In2O3 (Ia-3) with Br on 2.08% of the O sites (9.5×10²⁰ cm⁻³), periodic array of neutral dopants, at the undoped r2SCAN lattice, no spin-orbit coupling by LAK on r²SCAN geometries (remark: not checked against measurements) → dopant scattering strength for electrons 1.21 eV from the band edge at scattering vector 0.62 Å⁻¹, as rms matrix element times cell volume 22 eV Å³
Nb_Mg-doped MgZnO₂ (Pmc21) at 6.25% site fraction, 1.3×10²¹ Nb/cm³, long-range-ordered alloy, regularly spaced neutral dopants, constrained to the pristine r2SCAN cell, no SO coupling by HSE06 on r²SCAN geometries (remark: not checked against measurements) → dopant scattering strength for electrons 1.26 eV from the band edge at scattering vector 0.74 Å⁻¹, as rms matrix element times cell volume 58 eV Å³
substitutionally Ge-doped MgZnO₂ (Pmc21), Ge_Mg on 3.12% of the Mg sites, 6.6×10²⁰ cm⁻³, long-range-ordered alloy, regularly spaced neutral dopants, constrained to the pristine r2SCAN cell, no SO coupling by TASK on r²SCAN geometries (remark: not checked against measurements) → dopant scattering strength for electrons 0.78 eV from the band edge at scattering vector 0.56 Å⁻¹, as rms matrix element times cell volume 210 eV Å³